Calculated properties

compound	symmetry	system	method	remark	net moment [μB/atom]
NiPt5Co4	P4/mmm, No. 123	at 1.5 GPa	BEEF-vdW	-	1.02
iron(II) sulfide (FeS)	P-6m2, No. 187	at 6 GPa	HSE06	not the ground state	1.89